Calculated properties

amorphous SiO₂ surface with an OH density of 4.1 nm⁻², reaction O-H* + ZrCl4 → O-ZrCl3* + HCl, supercell area of 1.45 nm²; HSE06-D3(BJ)//r²SCAN+rVV10 (remark: not checked against measurements; one patch of a glass that a learned potential made; the slab has a lower form); reaction energy before product desorption, relative to the separated reactants -1.07 eV; net reaction energy with reactants and products at infinite separation -0.65 eV; byproduct desorption energy, E_des 0.43 eV
bare silicon (001) wafer surface, 2×1 reconstructed, reaction NH3(g) → NH2* + H* (dissociative adsorption) at the two atoms of one dimer (bare Ge and bare Ge), surface supercell of 2.36 nm²; r²SCAN+rVV10 (remark: not checked against measurements); E_rxn (product vs. separated reactants) -1.09 eV
the reaction Si3H8* → SiH3SiH2SiH2* + H* on Si-terminated hexagonal MoSi2(10-11); rev-vdW-DF2 (remark: not checked against measurements; a bond is so stretched that an adsorbate may be little more than its pieces); ΔE of reaction with adsorbates at infinite separation -1.23 eV
the reaction Ru(C2H5)Cp(CO)* → Ru(C2H5)(CO)* + (Cp)* on Ru(0001); r²SCAN+rVV10//rev-vdW-DF2 (remark: this method puts whole depositions too far uphill); ΔE of reaction with adsorbates at infinite separation -0.74 eV
HF* + O* → OH* + F* step on the Si-terminated (112) facet of tetragonal WSi₂; r²SCAN+rVV10//rev-vdW-DF2 (remark: not checked against measurements; the surface itself rearranges); ΔE of reaction with adsorbates at infinite separation -2.10 eV
dissociation of adsorbed SiHCl into SiCl* and H* on Si-terminated CoSi₂(111); r²SCAN+rVV10//rev-vdW-DF2 (remark: not checked against measurements); ΔE of reaction with adsorbates at infinite separation -0.38 eV
the reaction cyclo[C(CC)CCCHCHCH]* → CCHCHCHC(C)CC* on Mo(321); rev-vdW-DF2 (remark: not checked against measurements); ΔE of reaction with adsorbates at infinite separation 0.15 eV
CH₂C(O)CHC(CH₂)O* → CH₂C(CH)O* + CH₂CO* on Ni(111); r²SCAN+rVV10//rev-vdW-DF2 (remark: not checked against measurements); ΔE of reaction with adsorbates at infinite separation 1.05 eV
clean α-MoO₃(010) surface, ligand transfer O* + BF3 → O-BF2* + F*, which hands F to a top Mo atom (originally bonded to 6 O), cell area 1.29 nm²; rev-vdW-DF2//r²SCAN+rVV10 (remark: not checked against measurements; a structure isn't fully relaxed; the slab may be too thin); product energy with respect to the separated reactants 0.62 eV
the reaction CH3C(O)CHO* + O* → CH3C(O)CO* + OH* on Cu(111); r²SCAN+rVV10//rev-vdW-DF2 (remark: not checked against measurements); ΔE of reaction with adsorbates at infinite separation 0.07 eV
dissociation of adsorbed CH₂CHCH into adsorbed CHCHCH and H on the Al/Rh-terminated RhAl(110) surface; rev-vdW-DF2 (remark: not checked against measurements); ΔE of reaction with adsorbates at infinite separation 0.03 eV
vitreous CaMgSi₂O₆, reaction Mg-O + H2O → Mg-OH + H-O of one molecule with one Mg-O bond, at one 1.91 Å bond picked as typical, with the attacked Mg bonded to 4 O, and the leaving O to 1 Si, 1 Mg and 1 Ca at angles of 98° and 142° to the bond; rev-vdW-DF2 on r²SCAN+rVV10 geometries (remark: the same calculation in r2SCAN+rVV10 missed its lab check on reaction energies; a learned potential made the glass; other bonds change too; the search is unsure in glasses with a metal; the attacked bond doesn't fully break); reaction energy ΔE referenced to the isolated molecule and the bare glass, negative if favorable 0.81 eV